Simulation summary

| formula | symmetry | theory | result |
|---|---|---|---|
| Cs3Nb2Br9 | P63/mmc | r2SCAN+rVV10 | per-axis rms displacement of Cs atoms from equilibrium at 0 K 0.051 Å; per-axis rms displacement of Nb atoms from equilibrium at 0 K 0.040 Å; per-axis rms displacement of Br atoms from equilibrium at 0 K 0.052 Å |
| SrVO3Cl | Pnma | r2SCAN | per-axis rms displacement of Sr atoms from equilibrium at 0 K 0.045 Å; per-axis rms displacement of V atoms from equilibrium at 0 K 0.040 Å; per-axis rms displacement of O atoms from equilibrium at 0 K 0.061 Å; per-axis rms displacement of Cl atoms from equilibrium at 0 K 0.058 Å |
| BaPtGe | P213 | r2SCAN | per-axis rms displacement of Ba atoms from equilibrium at 0 K 0.041 Å; per-axis rms displacement of Pt atoms from equilibrium at 0 K 0.034 Å; per-axis rms displacement of Ge atoms from equilibrium at 0 K 0.042 Å |
| K4ZrTe4 | P42/nmc | r2SCAN+rVV10 | per-axis rms displacement of K atoms from equilibrium at 0 K 0.072 Å; per-axis rms displacement of Zr atoms from equilibrium at 0 K 0.043 Å; per-axis rms displacement of Te atoms from equilibrium at 0 K 0.051 Å |
| LaCrIrO6 | P-31c | r2SCAN+U | per-axis rms displacement of La atoms from equilibrium at 0 K 0.037 Å; per-axis rms displacement of Cr atoms from equilibrium at 0 K 0.038 Å; per-axis rms displacement of Ir atoms from equilibrium at 0 K 0.027 Å; per-axis rms displacement of O atoms from equilibrium at 0 K 0.057 Å |
| grattarolaite (Fe3O3(PO4)) | R3m | r2SCAN+U | per-axis rms displacement of Fe atoms from equilibrium at 0 K 0.040 Å; per-axis rms displacement of P atoms from equilibrium at 0 K 0.041 Å; per-axis rms displacement of O atoms from equilibrium at 0 K 0.060 Å |
| La3AlCrS7 | P21 | r2SCAN | per-axis rms displacement of La atoms from equilibrium at 0 K 0.038 Å; per-axis rms displacement of Al atoms from equilibrium at 0 K 0.051 Å; per-axis rms displacement of Cr atoms from equilibrium at 0 K 0.049 Å; per-axis rms displacement of S atoms from equilibrium at 0 K 0.053 Å |
| melilite-type La2Be2GeO7 | - | r2SCAN | per-axis rms displacement of La atoms from equilibrium at 0 K 0.032 Å; per-axis rms displacement of Be atoms from equilibrium at 0 K 0.059 Å; per-axis rms displacement of Ge atoms from equilibrium at 0 K 0.033 Å; per-axis rms displacement of O atoms from equilibrium at 0 K 0.055 Å |